Formula & Symmetry & Case & Method & Result \\
\hline
InGa3Al3As7 & R3m & - & PET-OMAD-S (machine-learned potential) & arithmetic mean of the Voigt and Reuss shear moduli 33.83 GPa; VRH-averaged elastic modulus E 86.11 GPa; C11 114.5 GPa; C12 40.74 GPa; C13 32.84 GPa; C33 126.0 GPa \\
ScAs & P63/mmc & - & PET-OMat-S (machine-learned potential) & arithmetic mean of the Voigt and Reuss shear moduli 54.06 GPa; VRH-averaged elastic modulus E 133.0 GPa; C11 132.3 GPa; C12 47.54 GPa; C13 48.67 GPa; C33 194.8 GPa \\
W$_4$IrRh$_3$ & Fmm2, no. 42 & - & PET-OMat-S (machine-learned potential) & arithmetic mean of the Voigt and Reuss shear moduli 143.7 GPa; VRH-averaged elastic modulus E 369.1 GPa; ν$_H$ 0.284; polycrystalline longitudinal sound velocity 5.277 km/s; polycrystalline transverse sound velocity 2.898 km/s; Debye temperature from elastic wave velocities 390.0 K \\
HfZrCuNiSn4 & Pmm2 & - & MACE-MPA-0 (machine-learned potential) & arithmetic mean of the Voigt and Reuss shear moduli 26.59 GPa; VRH-averaged elastic modulus E 73.47 GPa; ν$_H$ 0.382; polycrystalline longitudinal sound velocity 3.912 km/s; polycrystalline transverse sound velocity 1.711 km/s; Debye temperature from elastic wave velocities 212.6 K \\
Ca$_3$PdGa$_3$Sn$_2$ & P$\bar{6}$2m, no. 189 & - & PET-MAD-S 1.6 (machine-learned potential) & arithmetic mean of the Voigt and Reuss shear moduli 30.98 GPa; VRH-averaged elastic modulus E 78.39 GPa; C11 85.42 GPa; C12 37.97 GPa; C13 39.22 GPa; C33 98.57 GPa \\
rocksalt cadmium monoxide & - & - & DFT-r2SCAN & arithmetic mean of the Voigt and Reuss shear moduli 53.90 GPa; VRH-averaged elastic modulus E 144.4 GPa; C11 226.5 GPa; C12 111.7 GPa; C44 51.68 GPa; ν$_H$ 0.340 \\
ZrAgSn & P$\bar{6}$2m, no. 189 & with the lattice vectors of ZrAgAl & PET-MAD-S 1.6 (machine-learned potential) & arithmetic mean of the Voigt and Reuss shear moduli 38.50 GPa; VRH-averaged elastic modulus E 108.0 GPa; C11 224.1 GPa; C12 169.1 GPa; C13 163.8 GPa; C33 217.1 GPa \\
La$_2$Cu$_4$P$_3$ & I$\bar{4}$m2, no. 119 & with the lattice vectors of La$_2$Pd$_4$P$_3$ & MACE-MPA-0 (machine-learned potential) & arithmetic mean of the Voigt and Reuss shear moduli 17.94 GPa; VRH-averaged elastic modulus E 49.08 GPa; C11 111.6 GPa; C12 35.10 GPa; C13 30.90 GPa; C33 144.2 GPa \\
In2Ga3As2Sb3 & Imm2 & - & SevenNet-0 (machine-learned potential) & arithmetic mean of the Voigt and Reuss shear moduli 16.65 GPa; VRH-averaged elastic modulus E 44.04 GPa; ν$_H$ 0.323; calculated Vickers hardness (empirical relation) 2.514 GPa; polycrystalline longitudinal sound velocity 3.460 km/s; polycrystalline transverse sound velocity 1.770 km/s \\
RuIrCo$_4$ & C2/m, no. 12 & - & SevenNet-l3i5 (machine-learned potential) & arithmetic mean of the Voigt and Reuss shear moduli 96.85 GPa; VRH-averaged elastic modulus E 254.5 GPa; ν$_H$ 0.314; polycrystalline longitudinal sound velocity 5.591 km/s; polycrystalline transverse sound velocity 2.913 km/s; Debye temperature from elastic wave velocities 414.6 K \\
WAs & P4/nmm, no. 129 & - & MACE-MPA-0 (machine-learned potential) & arithmetic mean of the Voigt and Reuss shear moduli 117.6 GPa; VRH-averaged elastic modulus E 300.2 GPa; C11 323.1 GPa; C12 163.9 GPa; C13 174.9 GPa; C33 337.9 GPa \\
AgAlPbS4 & C2 & - & PET-OMAD-S (machine-learned potential) & arithmetic mean of the Voigt and Reuss shear moduli 13.66 GPa; VRH-averaged elastic modulus E 34.88 GPa; ν$_H$ 0.277; polycrystalline longitudinal sound velocity 3.043 km/s; polycrystalline transverse sound velocity 1.691 km/s; Debye temperature from elastic wave velocities 196.2 K \\